Compound & Case & Functional & H-Br distance (forming bond) [Å] & H-Br Mayer bond order (forming bond) \\
\hline
the transition state of the gas-phase protolysis WBr5 + HCOOH → W(HCOO)Br4 + HBr & doublet path & ωB97X-D3(BJ) & 1.43 & 0.94 \\